r2SCAN meta-GGA run on NaSr₃Fe₈As₈ in C2/m finished: E_form = -0.56 eV per atom
HSE06 hybrid DFT run on Ba₃ScZr₂O₈F in P4mm finished: E_form = -3.46 eV per atom
r2SCAN+rVV10 run on Mg₃Al₄As₆S₈Cl₂ in P3̄m1 finished: E_form = -1.12 eV per atom
r2SCAN meta-GGA run on Na5WSbS8 in P-4 finished: E_form = -0.96 eV per atom
r2SCAN+D4 run on α-GaTe finished: E_form = -0.42 eV per atom [measured: formation enthalpy = -78.8 kJ/mol (298 K, calorimetry)]
r2SCAN+rVV10 run on ordered Mg₀.₂₅Zn₀.₇₅Te in I4̄2m finished: E_form = -0.64 eV per atom
r2SCAN meta-GGA run on Ni₂Pd₄Cu₃In₃ in I4/mmm finished: E_form = -0.31 eV per atom
r2SCAN meta-GGA run on YIr in Cmcm finished: E_form = -0.80 eV per atom [measured: YIr (phase not stated): formation enthalpy = -132 kJ/mol, or -0.683 eV/atom (298 K, high temperature calorimetry)]
r2SCAN meta-GGA run on ScHf₃N₄ in Cmmm finished: E_form = -2.01 eV per atom
r2SCAN+rVV10 run on KCa2PdSbO6 in C2/c finished: E_form = -2.12 eV per atom
r2SCAN+rVV10 run on Mg2Cd3SiO4(PO4)2 in I41/acd finished: E_form = -2.46 eV per atom
r2SCAN meta-GGA run on Tm₂Ni₃Si₅ in Ibam finished: E_form = -0.81 eV per atom